First-principles data

orthorhombic ordered CdTe0.75Se0.25 (No. 25) / an optimally tuned hybrid with spin-orbit coupling / calculated band gap: 1.54 eV
cubic Sc3ZrN3 (No. 217), He_i center / r2SCAN meta-GGA / change of the cell's net moment with one He atom added: 0.00 μB
monoclinic Sr7PbW16O48 (No. 12) / r2SCAN+U / density: 7.25 g/cm³ / energy above competing phases: 78 meV/atom
triclinic Ca35RuN12Te18 (No. 1), (2-10) facet / r2SCAN+rVV10 (remark: may be polar) / surface energy: 0.79 J/m²
orthorhombic TbTiTaO6 (No. 33) / HSE06 hybrid DFT / density: 7.63 g/cm³ / energy above competing phases: -4 meV/atom
MgZr3N4 (I4/mmm), neutral N vacancy, N-rich / r2SCAN meta-GGA / formation energy: 3.98 eV
tetragonal Sr3LaMg4 (No. 123) / r2SCAN meta-GGA / elongation of the equilibrium shape: 1 / flatness of the equilibrium shape: 1.03 / share of the equilibrium shape on its main form of face: 39 % / mean surface energy of the equilibrium shape: 0.61 J/m² / formation energy of a 5 nm particle: 0.112 eV per atom / sphericity of the equilibrium shape: 0.95
cubic Mg2Rh3P (No. 213), spin polarization neglected / r2SCAN meta-GGA / formation energy: -0.72 eV per atom
tetragonal MgBeO2 (No. 122), (110) facet / r2SCAN meta-GGA / surface energy: 1.37 J/m²
hexagonal InGaS3 (No. 169) / r2SCAN+rVV10 / density-of-states mass of the electrons: 0.26 mₑ / density-of-states mass of the holes: 7.11 mₑ / electrons' least distance to the next band, among the states near their edge: 0.34 eV / electron mass in the lightest direction: 0.25 mₑ / electron mass in the heaviest direction: 0.27 mₑ / distance from the electrons' edge to the other spin's: 0.00 eV
InGeO3 (P-31m), (0001) surface / r2SCAN+rVV10 (remark: about 0.5 eV more on a face of like energy) / semilocal electron affinity: 4.50 eV / semilocal ionisation energy: 6.46 eV
rhombohedral NaInO2 (sodium indate) (No. 166) / r2SCAN meta-GGA / electronic permittivity by r2SCAN: 3.58